Formula & Space group & Functional & Remark & DD-r2SCANH minimum direct gap minus fundamental gap [eV] \\
\hline
K3AlO3 (potassium aluminum oxide) & C2/m & DD-r2SCANH & - & 0.01 \\
BaSmCuS3 & Cmcm & DD-r2SCANH & 4f levels left out & 0.23 \\
ε-GaTe & P-6m2 & DD-r2SCANH with spin-orbit coupling & - & 0.31 \\
Ca2BiScO6 & P21/c & DD-r2SCANH with spin-orbit coupling & - & 0.16 \\